Calculated properties

Q: What does r2SCAN+rVV10 give for the (110) facet of cubic boron antimonide (slab thickness = 5.6 Å)?
A: The work function is 5.29 eV.